Crystal	Symmetry	System	Theory	Electron affinity (EA) [eV]
KGdS2	R-3m	(11-20) surface, 8.1 Å film	DFT-r2SCAN	2.15